First-principles data

bulk InAs (F-43m) in which 3.7% of the indium sites are occupied by silicon (impurity density 6.6×10²⁰ cm⁻³), periodic doping, neutral charge state, lattice vectors held at pristine r2SCAN+rVV10 values, SOC off; HSE06 on r2SCAN geometries (remark: not checked against measurements); ΔE_C on doping, lowest sublevel of the split edge -0.216 eV; spectral weight of the lowest level formed by splitting of the conduction band edge E_c 90 %; shift of the second-lowest split CBM level upon doping 0.859 eV; spectral weight of the second-lowest level formed by splitting of the conduction band edge E_c 8 %
dissociative electron attachment to gas-phase WOCl3 yielding WOCl2⁻ + Cl; PBE0-D3(BJ)//ωB97X-D3(BJ) (remark: not checked against measurements); 0 K thermochemical limit for the reaction 1.94 eV
adsorbate-free Ru(0001), surface Ru atom (bonded to 9 Ru, and to C of the adsorbate; level with the adsorbate-free surface's top heavy atom; one of 3 alike) beside reacted tricarbonyl(1,3-cyclohexadiene)ruthenium (split into C8H8O2Ru (on Ru) and CO (on Ru)), adsorbed at an areal density of 0.99/nm²; RPBE ΔSCF on r2SCAN+rVV10 geometries (remark: its lab check passed, but had no case like this; other products may be lower); BE(Ru 3d5/2) relative to the Fermi edge with single-line experimental calibration 279.63 eV; Ru 3d5/2 core-level shift with respect to the substrate line -0.37 eV
loss of CO from IrI(CO)2 to give IrI(CO) in the gas phase; PBE0-D3(BJ)//ωB97X-D3(BJ) (remark: not checked against measurements; includes a large, rough spin-orbit shift; a ground state's spin is unsure); bond cleavage energy at 0 K 2.65 eV
the reaction CHOH* → HCO* + H* on Co/Si-terminated CoSi(100); harmonic transition-state theory on r2SCAN+rVV10//rev-vdW-DF2 (remark: the same calculation in rev-vdW-DF2 missed its lab check on barriers; the slab's lower magnetic state isn't used); log10 k_f(200 °C) in s⁻¹ 8.7; log10 k_f(300 °C) in s⁻¹ 9.5; log10 k_f(400 °C) in s⁻¹ 10.1; log10 k_b (s⁻¹ per site, unit coverages) at 300 °C 5.1
decomposition of surface-bound CH2NCH to surface-bound CH2NC and hydrogen adatom on Cu(111); harmonic transition-state theory on r2SCAN+rVV10//rev-vdW-DF2 (remark: the same calculation in rev-vdW-DF2 missed its lab check on barriers); log10 k_f(200 °C) in s⁻¹ 6.7; log10 k_f(300 °C) in s⁻¹ 8.1; log10 k_f(400 °C) in s⁻¹ 9.0; log10 k_b (s⁻¹ per site, unit coverages) at 300 °C 5.9
gaseous Ga(NMe2), name: (dimethylamido)gallium; ωB97X-D3(BJ); Ga–N interatomic distance 1.869 Å
the reaction ring-C5* → CCCCC* on Ir(211), ring-C5: a ring of bare carbon atoms; harmonic transition-state theory on rev-vdW-DF2 (remark: this method missed its lab check on barriers); log10 k_f(200 °C) in s⁻¹ 7.0; log10 k_f(300 °C) in s⁻¹ 8.2; log10 k_f(400 °C) in s⁻¹ 9.0; log10 of the reverse rate constant in s⁻¹ at 300 °C -5.4
amorphous HfO2 on amorphous SiO2, O atom (bonded to 3 Hf at 2.00 to 2.65 Å; 3.8 Å from the defect's centre; 4.2 Å into the amorphous HfO2 from the interface) at a regular Hf atom (as a self-trapping site) (charge -2; 2.0 Å into the amorphous HfO2 from the interface) in a stack; HSE06 hybrid DFT (remark: one small model of the interface; includes a wider rearrangement of the stack); ground-state IAO charge of O -0.79 e
diamond (carbon), Ge-vacancy complex (GeC–VC), spin-polarized, total moment 1 μB at charge state -1 and 0 μB at charge state -2; HSE06 hybrid DFT; charge-state transition level (−/2−) referenced to the VBM 2.76 eV; charge-state transition level (−/2−) under the CBM 2.53 eV
amorphous Si3N4 with 4.3 NH2 and 4.3 NH per nm², reaction N-H* + Hf(NMe2)4 → N-Hf(NMe2)3* + HNMe2 (Hf(NMe2)4 = tetrakis(dimethylamido)hafnium) at a full inhibitor layer of dichlorodimethylsilane (bound by SiMe2Cl2 + H* → SiC2H6Cl* + HCl; 2.6 per nm²), 1.16 nm² cell, gas at 10 Pa; transition-state theory on ωB97M-V//r2SCAN+rVV10 (remark: not checked against measurements; its edge-sharing tetrahedra may be unusually reactive; one patch of a glass that a learned potential made; the slab has a lower form; with estimated vibrations); k_B T² d ln k/dT for the reaction from the adsorbed state at 250 °C 1.61 eV; log10 of the rate constant from the adsorbed state in s⁻¹ at 250 °C -6.9; log10(k_−1/s⁻¹) for the reverse step at 250 °C 11.8; log10 of the reactive sticking coefficient at 250 °C -18.6
amorphous InGaZnO4 of low density (5.24 g/cm³), O atom (bonded to 2 In, 1 Ga and 1 Zn; 2.61 Å from the defect) at interstitial H (charge -1; as H on metal; nearest metals In at 1.8 Å, Zn at 2.7 Å, Zn at 2.7 Å, Ga at 2.9 Å and Ga at 3.3 Å); r2SCAN meta-GGA (remark: such values missed their lab check; a learned potential made the glass; usually not the lowest form at this charge; the sign means little, as η is near 1); C_Q (e²qQ/h) of ¹⁷O 2.44 MHz; asymmetry η_Q of the quadrupole coupling tensor 0.95
Rh-site Al at the [1-10] symmetric tilt Σ3 (111) grain boundary in CsCl-type RhAl, antisite atoms at a planar density of 1 per 0.61 nm²; GGA-PBEsol (remark: not checked against measurements; the antisite atom relaxes over 1 Å off that site); segregation energy at the most stable site, relative to a substitutional site in bulk RhAl (negative = favorable segregation) -1.84 eV
fcc Cu(111) / Al3-terminated C15 Al2La(111) junction, bottom layer named first, 16:3 surface-cell coincidence, residual strain ≤ 0.8%, close-packed rows at 30° to those of the preceding crystal; LAK + Landauer transport (remark: the same calculation in r2SCAN missed its lab check on sharp joins of pure metals; an idealized interface; a lower structure may exist); ASR (area-specific resistance) 2.10 fΩ m²; mean electron reflection probability for incidence from the lower Cu 75.9 %; mean electron reflection probability, upper Al2La side 36.5 %; area-normalised Landauer conductance, G/A 0.2679 ×10¹⁵ S/m²
clean tungsten (110) surface, trimethoxy(phenyl)silane adsorbed, 1.13 nm² supercell; r2SCAN+rVV10 (remark: crowded by its periodic images); difference in cell dipole moment, after minus before adsorption (positive if its positive end points outward) 1.14 e Å; ΔΦ -1.83 eV; adsorption-energy ZPE correction -0.09 eV; harmonic entropy change of adsorption, ΔS_ads(250 °C, 1 bar) -266 J/(mol K)
gaseous Sc(OH)2, name: dihydroxoscandium; binary-encounter-Bethe (BEB) theory on Hartree-Fock orbitals with an ωB97M-V threshold (remark: not checked against measurements; Hartree-Fock's electronic state may differ from DFT's); peak value of the total electron ionisation cross-section Q_ion 7.61 Å²; peak position of the electron-impact ionization cross section 78 eV
surface reaction HN(CH3)2(ads) → N(CH3)2(ads) + H(ads) on the Mo/N-terminated (001) plane of β-Mo2N; r2SCAN+rVV10//rev-vdW-DF2 (remark: the same calculation in rev-vdW-DF2 missed its lab check); energy barrier for the surface reaction from the adsorbed initial state 1.09 eV; apparent activation energy relative to the gas-phase reactant -0.54 eV
Lu2Ni2In (space group Cmmm), axes c < a < b; r2SCAN meta-GGA; cell parameter a 3.820 Å; b-axis lattice constant 13.964 Å; cell parameter along the c axis 3.570 Å
the gas-phase reaction SnMe3(SMe) → SnMe3 + SMe; a collision-limit estimate on PBE0-D3(BJ) (remark: not checked against measurements); log10 of the upper limit to the high-pressure-limit rate constant (s⁻¹) at 200 °C -14.2; log10 of the upper limit to the high-pressure-limit rate constant (s⁻¹) at 300 °C -8.5; log10 of the upper limit to the high-pressure-limit rate constant (s⁻¹) at 400 °C -4.5
Ga-Zn-O in the amorphous phase (Ga:Zn at. ratio 1:1), Zn atom (with a share of the trapped electrons; neighbours O at 2.01, 2.20 and 2.27 Å; nearest metal Zn at 2.49 Å; 2.59 Å from the defect) at interstitial H (charge -1; as a hydroxyl; nearest metals Zn at 2.5 Å, Ga at 2.6 Å, Zn at 2.6 Å, Zn at 2.6 Å and Zn at 2.6 Å); r2SCAN meta-GGA (remark: such values missed their lab check; a learned potential made the glass; it may ionize in a larger cell; metals trap two of the electrons, and in HSE06 such forms are almost never as stable as charge +1; includes a lasting rearrangement of the glass; the sign means little, as η is near 1); C_Q(⁶⁷Zn) 20.4 MHz; asymmetry η_Q of the quadrupole coupling tensor 0.92
α-cristobalite SiO2(101) terminated by 4.9 non-geminal single silanol groups per nm², reaction O-HfCl2(OH)* + H2O → O-HfCl(OH)2* + HCl (co-reactant's ligand exchange; following O-H* + HfCl4 → O-HfCl3* + HCl and then O-HfCl3* + H2O → O-HfCl2(OH)* + HCl; the grafted Hf is bonded to one O and one OH of the surface), 1.63 nm² surface cell; r2SCAN+rVV10; ZPE correction to the activation barrier, relative to the adsorbed state -0.16 eV; ZPE contribution to the saddle-point energy relative to the separated reactants -0.07 eV; ΔE_ZPE of adsorption, prior to reaction 0.10 eV; ZPE contribution to the overall reaction energy, with reactants and products both at infinite separation -0.09 eV
perovskite-phase KNbO3, +2% biaxial strain in the (001) film plane, Amm2 symmetry, axes of the pseudocubic cell with a ≤ b; GGA-PBEsol (remark: not checked against measurements; the cell is polar, so this may be a frozen ferroelectric's response); P_ionic from formal oxidation states 31.4 μC/cm²
Br–Ta pair (neutral atoms, isolated), screened-to-unscreened ratio of the internuclear potential, for the lowest state found; scalar-relativistic r2SCAN (remark: not checked against measurements); screening function φ(0.35 Å) 0.0831; screening function φ(0.4 Å) 0.0647; screening function φ(0.45 Å) 0.0513; screening function φ(0.5 Å) 0.0410; screening function φ(0.6 Å) 0.0257; screening function φ(0.7 Å) 0.0167
Co/Si-terminated CoSi2(110) with one Si atom in the outermost plane replaced by B; RPBE on rescaled rev-vdW-DF2 geometries (remark: the same calculation in rev-vdW-DF2 missed its lab check on pure metals); energy change on replacing one silicon atom with boron drawn from gaseous BH3 less 3/2 H2, the removed atom going to solid silicon 0.29 eV; segregation energy ΔE_seg referenced to a like site 3.8 Å beneath the surface (negative values favour this site) -0.23 eV